Computed values

tetragonal TlGaTe₂ (thallium gallium telluride) (space group I4/mcm, #140) (-4.5% [001] uniaxial strain, lateral dimensions fixed) was studied in DFT-PBEsol, where its energy relative to the unstrained cell equals 14.56 meV/atom and its uniaxial stress, positive in tension equals -3.613 GPa.